DFT results

- clean Si₀.₅Ge₀.₅(100)-p(2×2) with buckled dimers, surface Si atom (bonded to 3 Ge, and to C of the adsorbate; 0.4 Å below the adsorbate-free surface's top heavy atom) beside reacted InMe3 (split into CH3In (on Ge and Si), CH3 (on Ge) and CH3 (on Si)), coverage 0.82 × 10¹⁴ cm⁻²: r²SCAN+rVV10 (remark: one random arrangement of the alloy; other products may be lower) smallest bond length d(Si–Ge) 2.39 Å, Si-Ge bond length (max) 2.46 Å, d(Si–C_ads) 1.88 Å